Within r2SCAN, diffusion of the Ti self-interstitial along the coincidence interface of C54 TiSi2(001) with Si-terminated 3C-SiC(111) (10.7° twist, 3:7 matching of 2D unit cells, 1.6% and 1% strain on the SiC side, axes a, b, c in order of increasing length) (remark: this method missed its lab check; an idealized interface; a path might leave an antisite behind) is found to have a migration barrier in the easiest direction minus the bulk's of 1.36 eV and a migration barrier in the easiest direction minus the bulk's, plus the segregation energy of -0.60 eV.
O_1 on Ag(100) was studied in r2SCAN+rVV10, where its distance to the nearest Ag atom (at its lowest site) equals 2.22 Å, its height above the clean surface's outermost atom (at its lowest site) equals 0.71 Å, its Bader charge (at its lowest site) equals -1.02 e and its magnitude of its Hirshfeld spin moment (at its lowest site) equals 0.00 μB.
Ru(10-10) + 4.4 I/nm² (adsorbed on the bare surface) (A = 0.92 nm² per surface cell) was studied in r2SCAN+rVV10 (remark: r2SCAN+rVV10's magnetism here may be an artefact), where its mean Bader charge (added I bonded to 2 Ru) equals -0.22 e and its mean I-Ru bond length (added I bonded to 2 Ru) equals 2.665 Å.
Within CCSD(T)//ωB97X-D3(BJ), the gas-phase ion-pair formation e⁻ + Nb(NtBu)Cl → NbCl⁻ + NtBu⁺ (rearranged) + e⁻ (remark: not checked against measurements; some of this molecule's thresholds have a large triples correction; a ground state's spin is unsure) is found to have a thermochemical threshold energy at 0 K of 10.84 eV.
Within r2SCAN, fluorine in an interstitial position (Fᵢ) in cubic diindium trioxide (charge -1, C3 symmetry, atom: the defect's F, with 4 In and 6 O as neighbours) is found to have a single-atom (Einstein) wavenumber (stiffest axis, with all other atoms held) of 409 cm-1, a single-atom (Einstein) wavenumber (middle axis, with all other atoms held) of 408 cm-1 and a single-atom (Einstein) wavenumber (softest axis, with all other atoms held) of 268 cm-1.
IrF₆ adsorbed on Si-terminated IrSi(011) (axes b < a < c) precovered with 7.6 I per nm² (lateral cell area: 1.57 nm²) was studied in rev-vdW-DF2 (remark: the layer rearranges into a higher form than its reference, and a lower one may exist), where its net Bader charge on the adsorbate equals -2.14 e, its work function change on adsorption equals 0.85 eV and its highest harmonic wavenumber of the adsorbate equals 603 cm-1.
Within LAK ΔSCF on r2SCAN geometries, a Zn atom (with a share of the trapped electrons; neighbours O at 1.97, 2.04 and 2.10 Å; nearest metal Zn at 2.58 Å; 1.64 Å from the defect) at an O vacancy with one H 2.2 Å away (charge -1; as H on metal; the missing O was bonded to 4 Zn; the metals nearest to the vacant site are Zn at 1.6 Å, Zn at 1.6 Å, Zn at 1.9 Å, Zn at 2.3 Å and Zn at 3.4 Å) in a-InZnO (In:Zn = 1:5) (remark: not checked against measurements; a learned potential made the glass; it may ionize in a larger cell; metals trap two of the electrons, and in HSE06 such forms are almost never as stable as charge +1; without the cell's charged background, about 0.2 eV higher per unit of positive charge) is found to have a core-level Zn 2p binding-energy shift (relative to its element's mean in the defect-free film) of -0.14 eV.
A Ga atom (neighbours O at 1.81, 1.85 and 1.92 Å; nearest metal Zn at 3.00 Å; 2.37 Å from the defect) with the most spin in its sphere at an O vacancy holding one H (charge 0; as H on metal; the missing O was bonded to 1 In and 2 Ga; nearest metals Ga at 1.7 Å, In at 2.2 Å, Ga at 2.4 Å, Ga at 3.4 Å and Ga at 3.8 Å) in amorphous In-Ga-Zn oxide (In:Ga:Zn = 2:3:1) was studied in r2SCAN (remark: a learned potential made the glass; this form is never the stable one in HSE06), where its net s spin on the atom (in its PAW sphere) equals 0.087 electrons, its net p spin on the atom (in its PAW sphere) equals 0.096 electrons and its net d spin on the atom (in its PAW sphere) equals 0.012 electrons.